Calculated properties

Task: estimate the result of a mean-field microkinetic model on r2SCAN+rVV10//rev-vdW-DF2 (worse than guessing on published processes) for thermal ALD of CuAl2 on Al/Cu-terminated θ-CuAl2(101) from [Cu(iPr-amd)]2, then Al(CH3)3 (doses: 10 Pa for 2 s then 100 Pa for 10 s, with 5 s purges, iPr-amd: N,N'-diisopropylacetamidinate) (remark: this model missed its lab check; growth from the precursor alone may be false; the precursor already loosens a ligand as it lands; the model has no sink for the precursor's carbon, so any that stays limits growth; saturation is unsure, as dense layers rebuild the surface; the cycles deposit an excess of the co-reactant's metal, with solid C favoured; the co-reactant alone keeps depositing its own metal).
Answer: net Al growth per cycle (400 °C) 69 atoms/nm² and net Cu growth per cycle (400 °C) 0.00 atoms/nm²